Formula & Space group & System & measured & Theory & Remark & Result \\
\hline
WGeSi(001) slab & C2/m & 6.0 Å thick & - & PBEsol & - & DOS near EF (about ±0.2 eV) 0.640 states/eV per atom \\
beta-Si3N4(0001) slab & - & 4.4 Å thick & - & PBE & - & IP 5.83 eV \\
Ag2GaAlO4 & P-3m1 & - & - & SevenNet-l3i5 (machine-learned potential) & without LO-TO splitting & highest-frequency Γ mode without LO–TO splitting 676 cm^-1 \\
chalcopyrite AgGaSe2(110) slab & I-42d & 8.4 Å thick & - & LDA & - & IP 5.87 eV \\
GaAl2As3(010) slab & Imm2 & 12.2 Å thick & - & r2SCAN & - & calculated bandgap energy 1.39 eV \\
PdPb2 & I4/mcm & - & a = 6.849, c = 5.833 Å (CuAl2 type, X-ray diffraction) & PBE & - & lattice parameter along the a axis 7.013 angstrom; c-axis length 5.950 angstrom \\
Rh2O3 & R-3c & neutral native O interstitial (O(i)), 40-atom supercell, Rh-rich conditions & - & SevenNet-0 (machine-learned potential) & - & formation energy 3.13 eV \\
NbWGeSi3 & Pm & Ga substitutional on Si (Ga(Si)) (next to 4 Ge, 3 Nb, 1 Si and 2 W), 1/12 substitution & - & PBEsol & - & lattice parameter along the a axis 4.661 angstrom; lattice parameter b 4.610 angstrom; c-axis length 8.017 angstrom; mean dopant–neighbour distance over the 10 closest atoms 2.699 angstrom; per-atom volume change ΔV/V0 0.736 % \\
NbWMo & Cmcm & (001) surface, 11.4 Å film & - & PBE & - & calculated bandgap energy 0.00 eV \\
bcc In(111) slab & - & 9.9 Å thick & In (I4/mmm): work function 4.1 eV & PBE+D3(BJ) & - & vacuum work function 3.79 eV \\
NaLi3H4 & Pm-3m & - & - & r2SCAN & - & maximum phonon frequency at Γ (simulation cell) 1155 cm^-1; formation energy referenced to the Fm-3m phases of NaH and LiH 51.60 meV atom⁻¹ \\
Ge3Sn2SiN8 & Pm & - & - & MACE-MPA-0 (machine-learned potential) & - & formation energy -0.11 eV per atom \\